Compound; Symmetry; System; Functional; Remark; Workfunction [eV]
BaTlAs (barium thallium arsenide); No. 156; (11-20) slab, 4.6-Å-thick slab; PBEsol; doubtful; 3.16
Sc2Ni6Si (scandium nickel silicide); No. 164; (0001) slab, 5.3-Å-thick slab; PBEsol; -; 4.78
Ir3Si (iridium silicide); No. 140; (1 0 1) slab, 8.7-Å-thick slab; r²SCAN+SOC; -; 5.13
La2Pd3Zn6 intermetallic; No. 189; (10-10) slab, 6.6-Å-thick slab; r²SCAN; -; 3.38